Simulation summary

With r²SCAN+U, we obtain for GaMoO4 [I4_1md, no. 109] a shear modulus of 105 GPa, a Young's modulus of 271 GPa, a Poisson ratio of 0.30, a density of 5.99 g/cm³, a hydrostatic bulk modulus of 221 GPa and a universal anisotropy index of 0.61.
Calculations on C2H2CuN3 [P-1, no. 2] with r²SCAN+rVV10 yield a shear modulus of 12.6 GPa, a Young's modulus of 34.2 GPa, a Poisson ratio of 0.35, a density of 2.73 g/cm³, a hydrostatic bulk modulus of 23.6 GPa and a universal anisotropy index of 14.
Calculations on Cr3Se3S [Cm, no. 8] with r2SCAN yield a shear modulus of 37.3 GPa, a Young's modulus of 95.5 GPa, a Poisson ratio of 0.28, a density of 5.19 g/cm³, a hydrostatic bulk modulus of 71.5 GPa and a universal anisotropy index of 0.28.
With r2SCAN, we obtain for CuMg2V2O8 [P21/c] a shear modulus of 59.0 GPa, a Young's modulus of 152 GPa, a Poisson ratio of 0.28, a density of 3.97 g/cm³, a hydrostatic bulk modulus of 114 GPa and a universal anisotropy index of 0.18.
With r2SCAN, we obtain for La2AgIn8 [P4/mmm, no. 123] a shear modulus of 27.3 GPa, a Young's modulus of 70.3 GPa, a Poisson ratio of 0.29, a density of 7.49 g/cm³, a hydrostatic bulk modulus of 55.6 GPa and a universal anisotropy index of 0.07.
With r2SCAN, we obtain for Y4CuIn3 [P4/mmm, no. 123] a shear modulus of 32.5 GPa, a Young's modulus of 83.6 GPa, a Poisson ratio of 0.29, a density of 6.32 g/cm³, a hydrostatic bulk modulus of 64.9 GPa and a universal anisotropy index of 0.95.
Calculations on Y3RuGa [Fmmm, no. 69] with r2SCAN yield a shear modulus of 22.6 GPa, a Young's modulus of 60.8 GPa, a Poisson ratio of 0.35, a density of 6.10 g/cm³, a hydrostatic bulk modulus of 65.9 GPa and a universal anisotropy index of 3.4.
With r2SCAN, we obtain for Ho4Ni2InGe4 [C2/m] a shear modulus of 63.0 GPa, a Young's modulus of 156 GPa, a Poisson ratio of 0.24, a density of 9.20 g/cm³, a hydrostatic bulk modulus of 98.6 GPa and a universal anisotropy index of 0.26.
Calculations on Hf4ZnPN2 [P-6m2] with r2SCAN yield a shear modulus of 114 GPa, a Young's modulus of 280 GPa, a Poisson ratio of 0.23, a density of 11.6 g/cm³, a hydrostatic bulk modulus of 171 GPa and a universal anisotropy index of 0.04.
Calculations on CuVO(SeO3)2 [P2_1/c, no. 14] with r²SCAN+rVV10 yield a shear modulus of 25.8 GPa, a Young's modulus of 64.0 GPa, a Poisson ratio of 0.24, a density of 4.45 g/cm³, a hydrostatic bulk modulus of 35.2 GPa and a universal anisotropy index of 2.9.
With r2SCAN, we obtain for Cu4Ge [I4/m, no. 87] a shear modulus of 50.9 GPa, a Young's modulus of 137 GPa, a Poisson ratio of 0.35, a density of 8.92 g/cm³, a hydrostatic bulk modulus of 148 GPa and a universal anisotropy index of 1.1.
Calculations on CaIrGeSi2 [I4mm, no. 107] with r2SCAN yield a shear modulus of 39.9 GPa, a Young's modulus of 107 GPa, a Poisson ratio of 0.34, a density of 6.68 g/cm³, a hydrostatic bulk modulus of 111 GPa and a universal anisotropy index of 0.45.
With r2SCAN, we obtain for Cr3MnRh4 [I4/mmm] a shear modulus of 96.4 GPa, a Young's modulus of 246 GPa, a Poisson ratio of 0.28, a density of 9.48 g/cm³, a hydrostatic bulk modulus of 182 GPa and a universal anisotropy index of 1.3.
With r2SCAN, we obtain for Ti3NiC [Cmcm, no. 63] a shear modulus of 88.6 GPa, a Young's modulus of 227 GPa, a Poisson ratio of 0.28, a density of 5.41 g/cm³, a hydrostatic bulk modulus of 174 GPa and a universal anisotropy index of 0.17.
Calculations on LuNi4P2 [P4_2/mnm, no. 136] with r2SCAN yield a shear modulus of 84.3 GPa, a Young's modulus of 220 GPa, a Poisson ratio of 0.31, a density of 9.04 g/cm³, a hydrostatic bulk modulus of 188 GPa and a universal anisotropy index of 0.20.
Calculations on Mg2ZnIn3 [Cm, no. 8] with r2SCAN yield a shear modulus of 11.3 GPa, a Young's modulus of 31.4 GPa, a Poisson ratio of 0.38, a density of 5.69 g/cm³, a hydrostatic bulk modulus of 44.1 GPa and a universal anisotropy index of 1.4.
With r2SCAN, we obtain for Sr2Ag2Ge [C2/c, no. 15] a shear modulus of 18.6 GPa, a Young's modulus of 49.2 GPa, a Poisson ratio of 0.32, a density of 5.97 g/cm³, a hydrostatic bulk modulus of 46.4 GPa and a universal anisotropy index of 0.74.
With r2SCAN, we obtain for GdPdSb [P63mc] a shear modulus of 43.2 GPa, a Young's modulus of 112 GPa, a Poisson ratio of 0.30, a density of 9.32 g/cm³, a hydrostatic bulk modulus of 89.7 GPa and a universal anisotropy index of 0.29.
Calculations on LaSc2Ga4 [Immm, no. 71] with r2SCAN yield a shear modulus of 52.5 GPa, a Young's modulus of 128 GPa, a Poisson ratio of 0.22, a density of 5.54 g/cm³, a hydrostatic bulk modulus of 76.3 GPa and a universal anisotropy index of 0.18.
With r2SCAN, we obtain for Ba4Sr2Ca3 [C2/m, no. 12] a shear modulus of 6.1 GPa, a Young's modulus of 15.4 GPa, a Poisson ratio of 0.26, a density of 2.78 g/cm³, a hydrostatic bulk modulus of 10.4 GPa and a universal anisotropy index of 5.1.
Calculations on Si7C [P-43m, no. 215] with r2SCAN yield a shear modulus of 81.9 GPa, a Young's modulus of 198 GPa, a Poisson ratio of 0.21, a density of 2.50 g/cm³, a hydrostatic bulk modulus of 113 GPa and a universal anisotropy index of 0.23.
With r2SCAN, we obtain for SrBe2N2 [I4/mcm] a shear modulus of 75.1 GPa, a Young's modulus of 184 GPa, a Poisson ratio of 0.23, a density of 3.75 g/cm³, a hydrostatic bulk modulus of 97.7 GPa and a universal anisotropy index of 1.9.
With r2SCAN, we obtain for Fe2NiInN [P4/mmm, no. 123] a shear modulus of 84.9 GPa, a Young's modulus of 218 GPa, a Poisson ratio of 0.28, a density of 8.42 g/cm³, a hydrostatic bulk modulus of 166 GPa and a universal anisotropy index of 0.06.
Calculations on TbPdSb [P6_3/mmc, no. 194] with r2SCAN yield a shear modulus of 32.3 GPa, a Young's modulus of 87.1 GPa, a Poisson ratio of 0.35, a density of 9.37 g/cm³, a hydrostatic bulk modulus of 88.2 GPa and a universal anisotropy index of 0.49.